According to r2SCAN on HSE06 geometries, Sr on Hf's site next to Zr on Hf's site in monoclinic HfO2 [P21/c] (charge -1, spin 1/2, about C1 symmetry, nucleus: O with 2 Hf at 2.03 to 2.10 Å, 1 O at 2.09 Å and 1 Sr at 2.37 Å, with the most spin) has an oxygen-17 quadrupole coupling constant (QCC) of -8.48 MHz and a spin-up minus spin-down electron count in the atom's Voronoi cell of 0.534 electrons.

According to PBEsol on HSE06 geometries, a Co-on-La substitution (CoLa) in hexagonal lanthanum oxide [No. 164] (charge 0, spin 2, about Cs symmetry, nucleus: Co with 4 O at 1.83 to 1.95 Å, part of the defect and with the most spin) (remark: not checked against measurements) has an e²Qq/h (⁵⁹Co) of 116 MHz.

At the harmonic transition-state theory on rev-vdW-DF2 level, the reaction Al(dmap)I2* → Al(dmap)I* + I* on Al/Ni-terminated NiAl(110) (dmap: 1-dimethylamino-2-propoxide) (remark: this method missed its lab check on barriers; the barrier may be too low, as DFT didn't follow the whole path) shows a log10 of the reverse rate coefficient in s⁻¹ per surface site at 300 °C, for unit coverages of the reacting species of 6.3.

According to PBEsol at r2SCAN's lattice, a N–Mg defect pair (NO–MgGa) in monoclinic gallium oxide (+3 charge state, on 6-fold gallium and 3-fold oxygen sites, in C1 symmetry) has an average N–O bond length over 2 bonds to the defect N of 1.347 Å.

According to RPBE, the ruthenium-containing Σ = 3 (110) twist boundary in body-centred cubic Mo (solute concentration per unit boundary area: 1.19 nm⁻²) (remark: the same calculation in r2SCAN missed its lab check) has a lowest segregation energy E_seg,min with respect to the most stable solute site in bulk Mo (negative if bound) of -0.39 eV.

At the ωB97M-V/C-PCM//B3LYP-D4 level, the aqueous cleavage of the Sn-O bond of Sn(CH3)(OH)2-OSn(OH)2CH3 (a cluster model of a tin-oxo resist) by water (3 further explicit waters, in pure water, hydrolysis) (remark: this method missed its lab check; the metal has fewer neighbors than in many solids, so may react far more easily than its film; the metal may hold too few waters; ωB97M-V's barriers on metals are below measured ones; forms with a further bridge, which can be much lower, were left out) shows a maximum Gibbs energy rise from the reactants or any minimum to a later transition state at 25 °C of 22.2 kJ mol⁻¹ and a common logarithm of the transition-state theory (TST) rate per bond per second in pure water at 25 °C of 8.9.

At the BEEF-vdW on rev-vdW-DF2 geometries level, an ordered monolayer of the sulfonic acid C10H5F17O3S (R-SO3H → RSO3* + ½ H2, R = 1H,1H,2H,2H-perfluorodecyl) on pristine (111) facet of Au (coverage 2.75 molecules nm⁻², 1 per surface cell) (remark: not checked against measurements; without the herringbone reconstruction) shows a grafting energy per molecule from the vapour onto the ungrafted surface (favourable when negative) of -0.69 eV and a substrate workfunction (WF) before SAM deposition of 5.37 eV.

According to transition-state theory on r2SCAN+rVV10 with PBEsol's prefactor, a lone Zn ad-atom on Rh(111) (remark: this method missed its lab check on barriers; the slab's magnetism may be an artefact) has a Γ_hop per path in the easiest direction at 25 °C of 3e+10 s⁻¹ and a Γ_hop per path in the easiest direction at 100 °C of 6.9e+10 s⁻¹.